Co2 Fe1 Mo1 O6 (R3, #146) | r²SCAN | computed gap between filled and empty bands at the mesh's k-points, which can be wider than the band gap (0 if under 0.1 eV) 0.00 eV
Zr6Mn7Ga8Ge8 (I4/mmm) | GGA-PBE | computed gap between filled and empty bands at the mesh's k-points, which can be wider than the band gap (0 if under 0.1 eV) 0.00 eV
Co2 Mn2 O7 (Fdd2, #43) | PBE+U | computed gap between filled and empty bands at the mesh's k-points, which can be wider than the band gap (0 if under 0.1 eV) 0.79 eV
Sr3VO4F (I4/mcm) | PBE+U | computed gap between filled and empty bands at the mesh's k-points, which can be wider than the band gap (0 if under 0.1 eV) 1.55 eV
Ag2 Cu19 Ni7 (P4/mmm, #123) | GGA-PBE | computed gap between filled and empty bands at the mesh's k-points, which can be wider than the band gap (0 if under 0.1 eV) 0.00 eV
Cr1 Cu1 Mg1 O4 (Pnma, #62) | r²SCAN | computed gap between filled and empty bands at the mesh's k-points, which can be wider than the band gap (0 if under 0.1 eV) 0.00 eV
F6 Fe1 K1 Mn1 (C2/c, #15) | PBE+U | computed gap between filled and empty bands at the mesh's k-points, which can be wider than the band gap (0 if under 0.1 eV) 2.04 eV
Gd2Cu6As5 (I4/mmm) | PBE+U | computed gap between filled and empty bands at the mesh's k-points, which can be wider than the band gap (0 if under 0.1 eV) 0.00 eV